{"formula": "Ba3 S4 Sn1 Te1", "sg": "Cmcm", "xc": "r2SCAN+rVV10 and r2SCAN", "conduction-band Fröhlich electron–phonon coupling constant": 2.54, "electron polaron binding energy Ep [meV]": 54, "polaron mass for electrons [m₀]": 0.90, "Fröhlich α (holes)": 4.12, "stabilisation energy of the hole polaron [meV]": 92, "mean LO phonon frequency ωLO [meV]": 20}
{"formula": "Ba4PtTi2O10", "sg": "Cmce", "case": "electrons", "xc": "HSE06 + spin-orbit coupling", "Seebeck coefficient at 600 K and a carrier concentration of 1e+18 cm⁻³ [μV/K]": -697, "Seebeck coefficient at 600 K and a carrier concentration of 1e+19 cm⁻³ [μV/K]": -498, "Seebeck coefficient at 600 K and a carrier concentration of 1e+20 cm⁻³ [μV/K]": -301, "Seebeck coefficient at 600 K and a carrier concentration of 1e+21 cm⁻³ [μV/K]": -115}
{"formula": "Ta2 Te3", "sg": "C2/m", "xc": "r2SCAN+rVV10", "percent expansion of the a axis for 1% volume expansion": 0.73, "Δb/b (%) per 1% ΔV/V": 0.14, "Δc/c (%) per 1% ΔV/V": 0.40}
{"formula": "Ga5 Hf1 La3 O14", "sg": "P321", "case": "electrons as charge carriers", "xc": "r2SCAN + spin-orbit coupling", "Seebeck coefficient at 300 K and a carrier concentration of 1e+18 cm⁻³ [μV/K]": -388, "Seebeck coefficient at 300 K and a carrier concentration of 1e+19 cm⁻³ [μV/K]": -198, "Seebeck coefficient at 300 K and a carrier concentration of 1e+20 cm⁻³ [μV/K]": -61}
{"formula": "Ba1 N2 Ti1", "sg": "P4/nmm", "case": "electrons as charge carriers", "xc": "r2SCAN + spin-orbit coupling", "remark": "The undoped crystal's own electrons and holes change the coefficient by 10 μV/K or more up to 10¹⁸ per cm³ at 900 K, and the second set's often at heavier doping and lower temperature too. Those values hang on the gap, and on giving electrons and holes the same relaxation time. r2SCAN usually makes a gap too narrow. HSE06 gives these bands a gap of 1.74 eV", "(S²σ/τ)_max at T = 300 K [×10¹⁰ W/(m K² s)]": 6.9, "(S²σ/τ)_max at T = 600 K [×10¹⁰ W/(m K² s)]": 13, "(S²σ/τ)_max at T = 900 K [×10¹⁰ W/(m K² s)]": 18}
{"formula": "Fe2 Li1 N3 Sr2", "sg": "C2/c", "xc": "r2SCAN", "heat of formation [eV per atom]": -0.70}
{"formula": "Al1 B1 Ba1 F2 O3", "sg": "P-62c", "xc": "r2SCAN", "rms displacement of O along c at 298 K [Å]": 0.118, "O RMS displacement ⊥ c at 298 K [Å]": 0.076, "rms displacement of F along c at 298 K [Å]": 0.089, "F RMS displacement ⊥ c at 298 K [Å]": 0.120}
{"formula": "Fe1 O7 Sb1 Y2", "sg": "Imma", "observed": "Fe1 O7 Sb1 Y2 (pyrochlore, Fd-3m): density = 5.811 g/cm³ (powder, calculated from X-ray cell)", "xc": "r2SCAN+U", "energy above hull (E_hull) [meV per atom]": 0.0, "density ρ [g/cm3]": 5.79, "formation energy E_f calculated with spin–orbit coupling (SOC) [eV per atom]": -2.800}
{"formula": "Dy3AlC", "sg": "Pm-3m", "case": "electrons", "xc": "HSE06", "Seebeck coefficient at 600 K and a carrier concentration of 1e+18 cm⁻³ [μV/K]": -27, "Seebeck coefficient at 600 K and a carrier concentration of 1e+19 cm⁻³ [μV/K]": -29, "Seebeck coefficient at 600 K and a carrier concentration of 1e+20 cm⁻³ [μV/K]": -44, "Seebeck coefficient at 600 K and a carrier concentration of 1e+21 cm⁻³ [μV/K]": -56}
{"formula": "Ca1 In2 O4", "sg": "Pnma", "case": "T/K = 300", "xc": "r2SCAN", "grain-interior phonon thermal conductivity parallel to a at 100 nm grain size [W/m-K]": 1.8, "intragrain lattice thermal conductivity along b for a grain size of 100 nm [W/m-K]": 4.5, "intragrain lattice thermal conductivity along c for a grain size of 100 nm [W/m-K]": 1.9}
{"formula": "beta-CdP2", "sg": "P43212", "case": "T/K = 600", "xc": "r2SCAN", "frequency at which the normalised accumulated lattice thermal conductivity reaches 50% [cm^-1]": 32, "frequency at which the normalised accumulated lattice thermal conductivity reaches 90% [cm^-1]": 59}
{"formula": "Mg4 Nb2 O9", "sg": "P-3c1", "case": "holes in the valence band", "xc": "r2SCAN + spin-orbit coupling", "(S²σ/τ)_max at T = 300 K [×10¹⁰ W/(m K² s)]": 19, "(S²σ/τ)_max at T = 600 K [×10¹⁰ W/(m K² s)]": 23, "(S²σ/τ)_max at T = 900 K [×10¹⁰ W/(m K² s)]": 22}